DFT results

Crystal, Symmetry, System, Functional, Remark, Result
LaAuCu₂, "Cmcm, orthorhombic", -, optB88-vdW, doubtful: it includes the strain energy of another functional's geometry, E_form -0.4 eV per atom
HfSeHBr, "R3m, rhombohedral", -, rev-vdW-DF2, -, atomic volume 19 A^3/atom
Au₂CuZrTe₄, "I4̄2m, tetragonal", -, PET-MAD-S 1.6 (machine-learned potential), without LO-TO splitting, highest Γ-point phonon frequency 204 cm-1
CsCuSe, P63/mmc, -, QSGW, doubtful, theoretical minimum vertical band gap 2.224 eV
Al2Co5Ni, I4/mmm, -, HSE06, -, theoretical energy band gap 0.0 eV
AgPtCuAl₅, "P4mm, tetragonal", "ε = +1.5% along [001], all other strain components zero", GGA-PBEsol, -, N(E) within ~0.2 eV of E_F 0.297 states/eV per atom; total energy per atom referenced to zero strain 1.894 meV per atom; longitudinal stress in uniaxial tension (+) or compression (−) 2.681 GPa
Nb₄CoNi₃Ge₄, "I4̄2m, tetragonal", -, PET-OMat-S (machine-learned potential), without LO-TO splitting, highest Γ-point phonon frequency 310 cm-1
Mg₄S₂SeTe, "P4̄m2, tetragonal", -, r²SCAN, -, bulk modulus B_0 51 GPa
SrLaPt₂P₂, "P3̄m1, trigonal", (0001)-plane biaxial strain: -2%, r²SCAN, -, unit cell dimension a 4.087 Å; lattice parameter c 8.749 Å; mass per unit volume 8.902 g/cm³; mean nearest-neighbor separation 2.642 Å; shortest Sr–neighbor distance in the first coordination shell 3.252 Å; longest center-to-vertex distance in the Sr coordination polyhedron 3.276 Å
In2ZrCl6, P-31m, at 3 GPa, HSE06, -, theoretical minimum vertical band gap 2.311 eV
TiPdGe, "P6̄2m, hexagonal", -, WC, -, N(E) within ~0.2 eV of E_F 0.546 states/eV per atom
CsInZnSe₂, "Cmme, orthorhombic", -, LDA, doubtful: it includes the strain energy of another functional's geometry, E_form -0.6 eV per atom